First-principles data

We ran r2SCAN on the neutral point defect V(Te) (site 1 of 2) in Y4SnPTe2 in P2/m (supercell size: 32 atoms) and found that its D(E) averaged from about 0.4 eV below to about 0.4 eV above E_F is 0.381 states/eV per atom. When the point defect Rb(Ba) in barium hafnium tantalum oxide Ba2HfTaO6 in Fm-3m (1 in every 8 substituted) is calculated with r2SCAN+SOC, the D(E) averaged from about 0.4 eV below to about 0.4 eV above E_F is 0.173 states/eV per atom. When Te substituting for In (site 2 of 2) in InSb-IV in Cmcm (1 in 12) is calculated with HSE06, the D(E) averaged from about 0.4 eV below to about 0.4 eV above E_F is 0.341 states/eV per atom. We ran PBEsol on the (001) facet of Y-Pt compound Y2Pt in Pnma (17.4 Å thick) and found that its D(E) averaged from about 0.4 eV below to about 0.4 eV above E_F is 0.958 states/eV per atom. We ran OFR2 on the Y-Pd-In compound Y3Pd2In3 in P31m and found that its D(E) averaged from about 0.4 eV below to about 0.4 eV above E_F is 0.584 states/eV per atom. When the point defect Cd(Pd) (site 1 of 3) in strontium palladium zinc phosphide Sr2Pd4ZnP3 in P-4m2 (1 in every 16 substituted) is calculated with vdW-DF3-opt1, the D(E) averaged from about 0.4 eV below to about 0.4 eV above E_F is 0.455 states/eV per atom. When the neutral point defect V(Zn) in Sc-Pd-Zn compound ScPdZn4 in F-43m (supercell size: 24 atoms) is calculated with HSEsol+SOC (remark: doubtful), the D(E) averaged from about 0.4 eV below to about 0.4 eV above E_F is 0.444 states/eV per atom. When Mn substituting for Cu in Ni2CuAl3 in P4/mmm (1 in 4) is calculated with r2SCAN, the D(E) averaged from about 0.4 eV below to about 0.4 eV above E_F is 0.359 states/eV per atom, the spin polarization around the Fermi energy is -15.61 % and the largest local magnetic moment (spin contribution) is 2.902 μB.